First-principles data

Crystal & Space group & System & Theory & Remark & Result \\
\hline
PtCuAl$_6$ & P4/mmm & - & r2SCAN & - & N(E) within ~0.4 eV of E$_F$ 0.336 states/eV per atom \\
YRuIrSi$_2$ & I$\bar{4}$m2 & Va$_{\mathrm{Ru}}^{0}$, 25-atom cell & PBEsol & - & N(E) within ~0.4 eV of E$_F$ 0.411 states/eV per atom \\
Cs$_2$Fe$_4$SbP$_3$ & Amm2 & - & WC & - & N(E) within ~0.4 eV of E$_F$ 0.980 states/eV per atom \\
Pd$_2$In$_3$ & P$\bar{3}$m1 & vanadium incorporated on the In sublattice (6-fold site), 1 in 18 & HSE06 & - & N(E) within ~0.4 eV of E$_F$ 0.248 states/eV per atom; spin polarisation in the vicinity of the Fermi level 4.07 %; total spin magnetic moment of the cell 2.917 Bohr magnetons; max. atomic spin moment m$_s$ 2.701 Bohr magnetons \\
TiClI$_2$ & Ama2 & - & rMS-RPBEl & doubtful: the cell's symmetry or starting geometry may have kept it from a lower structure & N(E) within ~0.4 eV of E$_F$ 0.452 states/eV per atom; spin polarisation in the vicinity of the Fermi level 93.93 %; max. atomic spin moment m$_s$ 0.915 Bohr magnetons \\
Ti$_8$Al$_3$ & C2/m & Va$_{\mathrm{Ti}}^{0}$ (site 1 of 4), 33-atom cell & TM & - & N(E) within ~0.4 eV of E$_F$ 1.091 states/eV per atom \\
YZnGa$_5$ & P4/mmm & Y$_{\mathrm{i}}^{0}$, 28-atom cell & BEEF-vdW & - & N(E) within ~0.4 eV of E$_F$ 0.346 states/eV per atom \\
Sr$_4$Cu$_4$ScAl$_3$N$_4$ & I4mm & - & BLYP & - & N(E) within ~0.4 eV of E$_F$ 0.269 states/eV per atom \\
LuPtSn & P31m & Pt$_{\mathrm{Sn}}^{0}$, 27-atom cell & HISS & - & N(E) within ~0.4 eV of E$_F$ 0.356 states/eV per atom \\
Ba$_2$Sr$_2$PdAu$_3$ & Pmm2 & - & r2SCAN & - & N(E) within ~0.4 eV of E$_F$ 0.549 states/eV per atom; formation energy referenced to the Pmm2 phases of Sr$_4$PdAu$_3$ and Ba$_4$PdAu$_3$ 7.623 meV atom⁻¹ \\
black P & Cmce & - & rev-vdW-DF2 & - & N(E) within ~0.4 eV of E$_F$ 0.070 states/eV per atom \\
Sr$_3$Pd & Cmcm & Ba$_{\mathrm{Sr}}$ (14-fold site), 1 in 18 & PBEsol & - & N(E) within ~0.4 eV of E$_F$ 0.692 states/eV per atom \\
SrAg2Al5 & Immm & neutral Sr vacancy, 32-atom cell & r2SCAN+SOC & - & N(E) within ~0.4 eV of E$_F$ 0.281 states/eV per atom \\
TiNiSi & P$\bar{6}$2m & Va$_{\mathrm{Ni}}^{0}$, 27-atom cell & LDA & - & N(E) within ~0.4 eV of E$_F$ 0.721 states/eV per atom \\
Ba$_2$Rh$_3$PdSb$_4$ & C222 & As$_{\mathrm{Sb}}$ (site 2 of 3), 1 in 12 & SG4 & - & N(E) within ~0.4 eV of E$_F$ 0.663 states/eV per atom \\
NbTi2Si3C6 & P3m1 & neutral Nb-on-Si antisite (site 1 of 3), 48-atom cell & r2SCAN & - & N(E) within ~0.4 eV of E$_F$ 0.281 states/eV per atom \\
Ni$_6$AuAg$_3$In$_2$ & P3m1 & Va$_{\mathrm{Ag}}^{0}$ (site 2 of 3), 36-atom cell & MGGAC & - & N(E) within ~0.4 eV of E$_F$ 1.020 states/eV per atom \\
Ti$_2$NbAl$_3$ & Cmmm & In$_{\mathrm{Al}}$ (next to 4 Al, 2 Nb and 6 Ti), 1 in 18 & AM05 & - & N(E) within ~0.4 eV of E$_F$ 0.696 states/eV per atom \\
Ba$_4$SrGaAl$_5$ & P$\bar{6}$m2 & In$_{\mathrm{Ga}}$, 1 in 4 & r2SCAN & - & N(E) within ~0.4 eV of E$_F$ 0.615 states/eV per atom \\
NaPt3O4 & Pm-3n & Pd substituting for Pt, 1 in 12 & r2SCAN & - & N(E) within ~0.4 eV of E$_F$ 0.201 states/eV per atom \\
Mg$_6$CrMnO$_8$ & P4/mmm & O$_{\mathrm{i}}^{0}$, 32-atom cell & OFR2 & - & N(E) within ~0.4 eV of E$_F$ 0.052 states/eV per atom; spin polarisation in the vicinity of the Fermi level 92.67 %; total spin magnetic moment of the cell 16 Bohr magnetons; max. atomic spin moment m$_s$ 4.357 Bohr magnetons \\
Ti$_2$Pd$_3$Te$_8$Se$_2$ & P3m1 & Zr$_{\mathrm{Ti}}$ (next to 3 Se and 3 Te), 1 in 6 & rVV10 & - & N(E) within ~0.4 eV of E$_F$ 0.643 states/eV per atom \\
ZrPd$_3$ & Pm$\bar{3}$m & Pd$_{\mathrm{Zr}}^{0}$, 32-atom cell & AM05 & doubtful: the average over energy may be far from the value at the Fermi level itself, and can even change the other way & N(E) within ~0.4 eV of E$_F$ 0.325 states/eV per atom \\
Ti$_3$WAl$_2$C$_2$ & P3m1 & - & mBEEF & - & N(E) within ~0.4 eV of E$_F$ 0.373 states/eV per atom \\
V$_2$AlC MAX phase & - & - & OFR2 & - & N(E) within ~0.4 eV of E$_F$ 0.561 states/eV per atom \\
Mg$_2$AgGeTe$_4$ & I$\bar{4}$2m & - & r2SCAN+D3(BJ) & - & N(E) within ~0.4 eV of E$_F$ 0.304 states/eV per atom \\
Ba5InAl5 & P-6m2 & - & PBEsol & - & N(E) within ~0.4 eV of E$_F$ 0.663 states/eV per atom \\
TiPt2SSe5 & P3m1 & I substituting for S, 1 in 4 & LDA & - & N(E) within ~0.4 eV of E$_F$ 0.404 states/eV per atom \\
MgPd$_7$Sb$_2$As$_2$ & C2/m & P$_{\mathrm{As}}$, 1 in 8 & PBEsol & - & N(E) within ~0.4 eV of E$_F$ 0.442 states/eV per atom \\
Fe$_2$AlSi & P4/mmm & Cu$_{\mathrm{Fe}}$, 1 in 16 & r2SCAN & - & N(E) within ~0.4 eV of E$_F$ 0.632 states/eV per atom \\
Ti$_4$AuIn$_3$ & P4/mmm & Zn$_{\mathrm{In}}$ (site 2 of 2), 1 in 12 & r2SCAN+SOC & - & N(E) within ~0.4 eV of E$_F$ 0.877 states/eV per atom \\
Ca$_2$AuGa & Fm$\bar{3}$m & He$_{\mathrm{i}}^{0}$, 32-atom cell & N12 & - & N(E) within ~0.4 eV of E$_F$ 0.583 states/eV per atom \\